SevenNet-l3i5 (machine-learned potential) run on HfP2 (P4/nmm) finished: frequency of the lowest Γ-point optical mode (negative values denote imaginary frequencies) = -160.3 cm-1
PET-OMAD-S+D3(BJ) (machine-learned potential) run on Mg4SSe3 (Pm-3m) finished: mixing enthalpy with respect to Fm-3m MgS and Fm-3m MgSe = 16.06 meV per atom